Computed values

[DFT (r2SCAN)] hexagonal Y₃Mg₃RhIr₂ (space group P6̄2m, hexagonal): CIELAB lightness L* = 79, a* = 1, b* = -2, chroma in the CIE L*a*b* colour space = 2
[DFT (r2SCAN)] W3Al (space group Cmcm): CIELAB lightness L* = 79, a* = 0.00, b* = 2, chroma in the CIE L*a*b* colour space = 2
[DFT (r2SCAN)] CuGa4 (space group Cmmm): CIELAB lightness L* = 91, a* = 0.00, b* = -2, chroma in the CIE L*a*b* colour space = 2
[DFT (r2SCAN)] tetragonal Y₂MgIr₄Ge₃ (space group P4̄m2, tetragonal): CIELAB lightness L* = 75, a* = -2, b* = -1, chroma in the CIE L*a*b* colour space = 2
[DFT (r2SCAN)] tetragonal Mg₅Zn₄Sn (space group P4/mmm, tetragonal): CIELAB lightness L* = 91, a* = 2, b* = -2, chroma in the CIE L*a*b* colour space = 3
[DFT (r2SCAN)] LiScTl2 (space group P4/mmm): CIELAB lightness L* = 83, a* = 0.00, b* = 4, chroma in the CIE L*a*b* colour space = 4
[DFT (r2SCAN)] hexagonal HfInH (space group P6̄m2, hexagonal): CIELAB lightness L* = 73, a* = 3, b* = 3, chroma in the CIE L*a*b* colour space = 5
[DFT (r2SCAN)] orthorhombic HgPdIr₂O₆ (space group Cmmm, orthorhombic): CIELAB lightness L* = 67, a* = -7, b* = 0.00, chroma in the CIE L*a*b* colour space = 7
[DFT (r2SCAN)] tetragonal GdPaRu₂ (space group P4/mmm, tetragonal): CIELAB lightness L* = 77, a* = 0.00, b* = -2, chroma in the CIE L*a*b* colour space = 2
[DFT (r2SCAN)] tetragonal ZrNbAg₂Ge₄ (space group P4mm, tetragonal): CIELAB lightness L* = 81, a* = 1, b* = 4, chroma in the CIE L*a*b* colour space = 5
[r2SCAN+rVV10] monoclinic Ba₃Ga₂As₄ (space group C2/m, monoclinic): CIELAB lightness L* = 68, a* = -1, b* = -2, chroma in the CIE L*a*b* colour space = 2
[DFT (r2SCAN)] Ca5InSn4 (space group P4/mmm): CIELAB lightness L* = 80, a* = 2, b* = 17, chroma in the CIE L*a*b* colour space = 17